Computed values

| Crystal | Space group | Method | Remark | Average electron effective mass [m0] |
|---|---|---|---|---|
| ordered ZnGePSb0.5As0.5 | P1, #1 | mTASK | doubtful | 0.20 |
| ScNaSTe | Cc, #9 | HSE | - | 0.70 |
| PbGe4S2Se3 | R3m | GGA-PBEsol | doubtful: the gap is so narrow that the bands may be inverted | 0.12 |
| Ga4InCuTe8 | P-42m, #111 | r²SCAN+rVV10 | doubtful | 0.23 |